Simulation summary

| Crystal | Symmetry | System | Method | Remark | Result |
|---|---|---|---|---|---|
| AlGeTaO₆ | No. 102 | +2% uniaxial strain along [001] | HSE06 hybrid DFT | - | calculated band gap 3.6 eV |
| MgMnCu₄Zn₂ | No. 123 | - | PET-OMat-S (machine-learned potential) | - | formation energy -0.1 eV per atom |
| CaCd5As4 | P-3m1 | - | DFT-LDA | doubtful: it includes the strain energy of another functional's geometry | formation energy -0.3 eV per atom |
| wurtzite MgTe | P63mc | - | PET-MAD-S 1.6+D3(BJ) (machine-learned potential) | without LO-TO splitting | highest zone-center phonon 285 cm⁻¹ |